r2SCAN+rVV10 gives monoclinic BiGaZrO$_5$ (P2$_1$/c, monoclinic) a calculated least direct gap of 2.84 eV.
r2SCAN+rVV10 gives orthorhombic PtHfIrO$_6$ (Pmn2$_1$, orthorhombic) a volume of 11.2 Å³/atom.
r2SCAN meta-GGA predicts that orthorhombic MnCo$_4$Al$_3$ (Pmmm, orthorhombic) has a density of 6.71 g/cm³, an energy above competing phases of 20 meV/atom, a cohesive energy of 4.54 eV/atom and a states at Fermi level of 0.33 per eV per atom.
r2SCAN+rVV10 gives orthorhombic Ti$_2$Ni$_3$Bi$_3$ (Imm2, orthorhombic) a volume of 19.8 Å³/atom.
r2SCAN+rVV10 gives NiAs-type CoSb (P63/mmc) a calculated band gap of 0.00 eV.
r2SCAN meta-GGA gives YMo4N5 (Pbcm) a density of 7.44 g/cm³, an energy above competing phases of -3 meV/atom, a cohesive energy of 5.91 eV/atom and a states at Fermi level of 0.21 per eV per atom.
r2SCAN meta-GGA gives monoclinic MnHf$_2$TaN$_5$ (C2, monoclinic) a volume of 12.6 Å³/atom.
r2SCAN+rVV10 predicts that trigonal NbAl$_4$C$_4$ (P-3m1, trigonal) (NM calculation) has a volume of 11.3 Å³/atom.
r2SCAN+rVV10 gives Na4AlNH4 (Cmc21) an energy of formation of -0.51 eV/atom.
r2SCAN meta-GGA predicts that triclinic Zn$_3$Be$_3$Se$_4$S$_2$ (P1, triclinic) has a shear modulus of 43 GPa and a Young's modulus of 108 GPa.
r2SCAN meta-GGA predicts that Ga3Al10O17 (Cm) has a volume of 10.5 Å³/atom.
r2SCAN+DMFT at 600 K with a fixed double counting gives rhombohedral Ti$_3$Mn$_2$N (R32, rhombohedral) (double counting: fixed, bands: r2scan, kelvin: 600) a magnetic ions' share of the states at the poorer edge of the gap by DMFT, taken as 0 if there is no gap or a wide band sets it of 0.00 %.